Calculations on PoI4 (C2/c) with r2SCAN+rVV10 yield an average volume per atom of 42.9 Å3/atom.
Calculations on PaIrSn (#216) with r2SCAN meta-GGA yield an average volume per atom of 23.9 Å3/atom.